Computed values

Crystal & Space group & Theory & Remark & Top optical phonon [cm-1] \\
\hline
SrMg2Sb2 & P-3m1 & r²SCAN+rVV10 & without LO-TO splitting & 246 \\
AuNaSe & No. 63 & r²SCAN+rVV10 & without LO-TO splitting & 232 \\
CsKPtP2 & Cmcm & r²SCAN+rVV10 & without LO-TO splitting & 510 \\
Br$_{6}$KV & No. 205 & r²SCAN+rVV10 & without LO-TO splitting & 279 \\
BrGeSbSe$_{2}$ & No. 160 & r²SCAN+rVV10 & without LO-TO splitting & 230 \\
NaAlF4 & P21/m & DFT-r2SCAN & without LO-TO splitting & 743 \\
GeI$_{2}$ (germanium(II) iodide) & No. 186 & r²SCAN+rVV10 & without LO-TO splitting & 189 \\
H$_{4}$I$_{3}$NNa$_{2}$ & No. 44 & r²SCAN+rVV10 & without LO-TO splitting & 3431 \\
Cs$_{8}$F$_{48}$SbTa$_{7}$ & No. 146 & DFT-r2SCAN & without LO-TO splitting & 688 \\
Li2PbGeS4 & P4122 & DFT-r2SCAN & without LO-TO splitting & 321 \\
La$_{2}$O$_{6}$U & No. 164 & DFT-r2SCAN & without LO-TO splitting & 691 \\
FO$_{7}$Ta$_{3}$ & No. 13 & r²SCAN+rVV10 & without LO-TO splitting & 904 \\
BaCaTi2O6 & R3 & DFT-r2SCAN & without LO-TO splitting & 813 \\
delafossite CoCuO$_{2}$ & No. 166 & DFT-r2SCAN & without LO-TO splitting & 721 \\
AcO$_{3}$Sc & No. 167 & DFT-r2SCAN & without LO-TO splitting & 699 \\
CsPbClF2 & Cm & r²SCAN+rVV10 & without LO-TO splitting & 181 \\